First-principles data

formula; space group; case; method; remark; result
HfB2 (hafnium boride); P6/mmm; fluorine in an interstitial position, p(HF) = p(H2) = 1 bar, assuming no compound formation; PBEsol on rescaled r2SCAN geometries; not checked against measurements; "log₁₀ ceq (dissolved F atoms per host atom, T = 100 °C) -87.2; log₁₀ ceq (dissolved F atoms per host atom, T = 400 °C) -50.7; log₁₀ ceq (dissolved F atoms per host atom, T = 800 °C) -33.7"
Ta5N6 (tantalum nitride); P6_3/mcm; fluorine in an interstitial position, p(HF) = p(H2) = 1 bar, assuming no compound formation; PBEsol on rescaled r2SCAN geometries; "not checked against measurements; the real crystal is probably full of vacancies, unlike this ideal one"; "log₁₀ ceq (dissolved F atoms per host atom, T = 100 °C) -44.7; log₁₀ ceq (dissolved F atoms per host atom, T = 400 °C) -27.1; log₁₀ ceq (dissolved F atoms per host atom, T = 800 °C) -18.8"
Ti5Si3; P63/mcm; interstitial F, under 1 bar each of HF and H2, if no compound forms; r2SCAN+rVV10 on rescaled r2SCAN geometries; "not checked against measurements; beyond the dilute limit, so only a formal value"; "log₁₀ ceq (dissolved F atoms per host atom, T = 100 °C) 16.6; log₁₀ ceq (dissolved F atoms per host atom, T = 400 °C) 6.9; log₁₀ ceq (dissolved F atoms per host atom, T = 800 °C) 2.5"
Pd; Fm-3m; interstitial F, under 1 bar of F2, if no compound forms; r2SCAN+rVV10 on rescaled r2SCAN geometries; "not checked against measurements; run without spin, though r2SCAN would give the crystal moments"; "log₁₀ ceq (dissolved F atoms per host atom, T = 100 °C) -17.6; log₁₀ ceq (dissolved F atoms per host atom, T = 400 °C) -11.5; log₁₀ ceq (dissolved F atoms per host atom, T = 800 °C) -8.6"
ZrSi2 (zirconium silicide); Cmcm; fluorine in an interstitial position, 1 bar F2 atmosphere, in the absence of compound formation; PBEsol on rescaled r2SCAN geometries; "not checked against measurements; beyond the dilute limit, so only a formal value"; "log₁₀ ceq (dissolved F atoms per host atom, T = 100 °C) 1.2; log₁₀ ceq (dissolved F atoms per host atom, T = 400 °C) -1.3"
MoC (molybdenum carbide); P-6m2; fluorine in an interstitial position, 1 bar F2 atmosphere, in the absence of compound formation; r2SCAN+rVV10 on rescaled r2SCAN geometries; not checked against measurements; "log₁₀ ceq (dissolved F atoms per host atom, T = 100 °C) -31.6; log₁₀ ceq (dissolved F atoms per host atom, T = 400 °C) -19.5; log₁₀ ceq (dissolved F atoms per host atom, T = 800 °C) -13.7"